Computed values

compound & symmetry & system & functional & remark & result & measured \\
\hline
trigonal Ti4PtS5Se5 & P3m1, trigonal & - & r2SCAN+rVV10 & - & ρ 5.025 g/cm³; average nearest-neighbor distance 2.468 Å; unit cell dimension a 3.509 Å; cell parameter along the c axis 29.19 Å; mean distance between the platinum site and the 6 closest atoms 2.429 Å & - \\
orthorhombic CH3Cl & Cmc2_1, orthorhombic & 1.5 GPa & HSE06+D3 & without LO-TO splitting & highest optical phonon frequency at Γ 3204 cm-1 & - \\
D03-ordered triiron aluminide & - & +1.2% biaxial strain parallel to (111) & PBEsol+DMFT & - & largest long-lived d-shell local moment in the paramagnetic state 2.315 μB; highest instantaneous on-site magnetic moment of the d electrons 2.611 μB & - \\
tetragonal Mg4GeS5 & I4, tetragonal & - & PBEsol & - & ΘD (elastic) 511.2 K & - \\
In5Ge & P2/m & - & SG4 & - & V/N 24 A^3/atom & - \\
orthorhombic Pb2Nb2O7 & Cmc2_1, orthorhombic & - & r2SCAN+rVV10 & - & heat of formation -2.4 eV per atom & - \\
rhombohedral Lu2BiSbO6 & R3, rhombohedral & -0.5% biaxial strain parallel to (0001) & PBEsol & - & V/N 15 A^3/atom & - \\
BaMnSO & P21/m & - & r2SCAN+rVV10 & doubtful & reciprocal of the direction-averaged inverse hole effective mass 2.761 mₑ & - \\
orthorhombic MgZrCo & Cmcm, orthorhombic & - & r²SCAN & - & heat of formation -0.1 eV per atom & - \\
Na2ZnSnS4 & I-42m & - & vdW-DF3-opt2 & - & me* 0.23 mₑ & - \\
tetragonal BeAgVO4 & I-4, tetragonal & - & SevenNet-l3i5 (machine-learned potential) & - & bulk modulus B 62 GPa & - \\
trigonal MgTlO6I & P312, trigonal & - & revTPSS & - & computed band gap Eg 0.4 eV & - \\
orthorhombic InB6P7 & Imm2, orthorhombic & - & r²SCAN & - & DOS near EF (about ±0.4 eV) 0.086 states/eV per atom & - \\
InAlN2 & P3m1 & +0.5% biaxial strain in the (11-20) plane & HSE06 & - & computed band gap Eg 2.0 eV & Al0.5In0.5N (alloy, wurtzite, P63mc): optical gap = 2.56 eV (film, sputtered on sapphire, degenerate n-type 10^20-10^21 cm-3, Burstein-Moss shifted) \\
monoclinic FrRbSeS3 & Cm, monoclinic & - & SG4 & - & computed band gap Eg 0.0 eV & - \\
BeHg3Te4 & P-4m2 & - & PET-MAD-S 1.6 (machine-learned potential) & without LO-TO splitting & highest optical phonon frequency at Γ 406 cm-1 & - \\